Crystal  Symmetry  Case  Method  Remark  Result
amorphous multicomponent oxide with In, Ga and Zn cations in a mole ratio of 1:3:6  -  Zn atom (bonded to 4 O; 3.45 Å from the defect) at an O vacancy holding two H (charge 0; as two H on metals; the missing O was bonded to 3 In and 1 Zn; nearest metals Zn at 2.3 Å, In at 2.3 Å, In at 2.4 Å, In at 2.5 Å and In at 3.0 Å)  LAK on r2SCAN geometries  such values missed their lab check; a learned potential made the glass; the sign means little, as η is near 1  zinc-67 quadrupolar coupling C_Q -19.4 MHz
interstitial-type In defect near the boundary of non-crystalline Al2O3 on non-crystalline InGa3Zn2O8  -  4.9 Å into the amorphous Al2O3 from interface 2, bonded to 5 O at charge +3, bonded to 2 O at charge +1  HSE06 hybrid DFT  one site in one model; one charge is only metastable; includes a wider rearrangement of the stack; the defect moves or rebonds away from this site; this method missed its lab check  +3/+2 CTL referenced to the VBM of amorphous InGa3Zn2O8 3.18 eV; conduction band minimum of amorphous InGa3Zn2O8 minus the (+3/+2) charge transition level -0.32 eV; +3/+2 CTL referenced to the VBM of amorphous Al2O3 2.89 eV; conduction band minimum of amorphous Al2O3 minus the (+3/+2) charge transition level 2.54 eV; +3/+1 CTL referenced to the VBM of amorphous InGa3Zn2O8 3.06 eV; conduction band minimum of amorphous InGa3Zn2O8 minus the (+3/+1) charge transition level -0.20 eV
amorphous SiO2 surface with 4.1 OH groups per nm²  -  band of the antisymmetric Si-O stretch of O bonded to two Si (the lower in wavenumber of 2 such; one mode per cell) at the reacting site after the step O-H* + O-SiMe2(NMe2)* → (O)2SiMe2* + HNMe2 (earlier: SiMe2(NMe2)2 binds at O-H and loses NMe2 as HNMe2), 1.5 nm² cell  rev-vdW-DF2  one small patch, and a learned potential made the glass; the product may have lower forms  mean bond distance of the stretching bonds 1.662 angstrom
4H-SiC  P63mc  B on Si's site next to Mg on Si's site, 4H polytype, charge 0, spin 3/2, on the quasi-cubic site of Si and the quasi-cubic site of Si, about C1 symmetry, nucleus: C with 3 Si at 1.85 to 1.87 Å and 1 Mg at 2.15 Å, 3.63 Å from the atom with the most spin  HSE06 hybrid DFT  the ground state is unsure  isotropic ¹³C hyperfine coupling constant 12.8 MHz; dipolar part of the ¹³C hyperfine interaction, (A∥ − A_iso)/2 12.7 MHz; net spin within the atom's Voronoi cell 0.406 electrons; net s-electron spin within the atom's projector augmented-wave sphere 0.013 electrons; integrated p spin density inside the atomic PAW sphere 0.220 electrons
Pd_1 on Ru(10-10)  -  -  transition-state theory on r2SCAN+rVV10 with PBEsol's prefactor  this method missed its lab check on barriers; the slab's magnetism may be an artefact  single-path hopping rate in the second most favourable direction at 25 °C 1.3e-08 s⁻¹; single-path hopping rate in the second most favourable direction at 100 °C 0.00015 s⁻¹; single-path hopping rate in the second most favourable direction at 250 °C 6.4 s⁻¹; single-path hopping rate in the second most favourable direction at 400 °C 2300 s⁻¹
SiH3SiH2 on the Ni-precovered (7.8 atoms nm⁻²), Ni/Si-terminated NiSi(111) surface  -  1.16 nm² cell  RPBE//rev-vdW-DF2  the same calculation in rev-vdW-DF2 missed its lab check on clean surfaces; an adsorbate has partly split; an adsorbed state may be short-lived  formation energy referenced to gas-phase SiH4 and H2 -1.79 eV; weakening of adsorption relative to the clean surface (positive if weaker) -1.41 eV
H-decorated P_Si near the (001) Si–Si4O5N2 interface  -  3.5 Å into the Si from interface 1  HSE06 hybrid DFT  one site in one model; a metastable level; its depth differs with its charge; this method missed its lab check  E(+2/+1) − E_V, with E_V of Si 0.73 eV
wurtzite aluminum nitride  -  Cr at the Al position (Cr_Al), net spin 3 μB at charge 0 and 4 μB at charge -1  HISS  such values missed their lab check  emission FWHM at 0 K for electron capture in charge state 0 0.64 eV; spectral width of the emission at T = 0 K (h⁺ capture, initial q = -1) 0.63 eV